Calculated properties

With rev-vdW-DF2, we obtain for the band of the antisymmetric C-H stretch of CH3 bonded to N (the highest in wavenumber of 3 such; one mode per cell) at the reacting site after the step SiMe3(NMe2) → SiMe3* + NMe2* on clean β-Si3N4(0001) surface (cell area 1.5 nm²) (remark: the product may have lower forms) a mean length of the stretching bonds of 1.097 Å.
Calculations on the band of the symmetric C-H stretch of CH3 bonded to O (one mode per cell) at the reacting site before the step OMe* → O* + CH3* (earlier: OMe is adsorbed alone) on Mo(110) (clean) (cell area 1.1 nm²) with rev-vdW-DF2 yield a mean length of the stretching bonds of 1.101 Å.
With DFT (PBEsol), we obtain for the band of the W-O stretch of O bonded to Ga and W (mixed with the Ga-O stretch of O bonded to Ga and W; one mode per cell) at the reacting site before the step O-H* + O-WF5* → (O)2WF4* + HF (earlier: WF6 binds at O-H and loses F as HF) on a-InGaZnO4 surface at a coverage of 6.9 OH/nm² (cell area 1.2 nm²) (remark: one small patch, and a learned potential made the glass) a mean length of the stretching bonds of 1.802 Å.
With rev-vdW-DF2, we obtain for the band of the C-H stretch of CH3 bonded to N (the higher in wavenumber of 2 such; one mode per cell) at the reacting site after the step SiMe3(NMe2) → SiMe3* + NMe2* on bare (-111) surface of monoclinic ZrO2 (cell area 1.3 nm²) (remark: the product may have lower forms) a mean length of the stretching bonds of 1.104 Å.